GGA-PBEsol predicts that NbTaScYO₈ (space group P2) has an orientationally averaged effective hole mass (harmonic average) of 1.918 mₑ.
r2SCAN+D3(BJ) predicts that a 2D sheet of GaTlSe₂ (remark: doubtful) has a conduction band minimum below the vacuum level of 4.18 eV.
GGA-PBE gives alpha-FePO4 (space group P3121) (remark: not the ground state) a total magnetic moment per atom of 0.83 μB per atom.
PBE+D3 predicts that Cd₂B₂O₅ (space group P1̄) (+1.5% (010) biaxial strain) has an electron effective mass m* of 0.43 mₑ.
AM05 gives CuAu-type In₀.₅Ga₀.₅As (+3% strain applied along the [110] axis) a strain energy Es of 4.202 meV atom⁻¹ and a tension-positive uniaxial stress of 1.871 GPa.
GGA-PBEsol gives InAu (space group P3m1) a N(E) within ~0.2 eV of EF of 0.377 states/eV per atom and an average Fermi velocity of 8.985 10⁵ m/s.
GGA-PBEsol predicts that FeNiB2 (space group Pmc21) (+0.75% biaxial strain in the (001) plane) has a lattice parameter a of 3.061 angstrom, a unit-cell edge length b of 3.931 angstrom, a unit-cell edge length c of 5.140 angstrom, a density ρ of 7.310 g/cc, a mean nearest-neighbour (NN) spacing of 1.961 angstrom and a minimum distance from Ni to its nearest neighbors of 2.083 angstrom.
GGA-PBEsol gives In2Sn2O7 (space group Fd-3m) (at 6 GPa) an electron effective mass m* of 0.16 mₑ.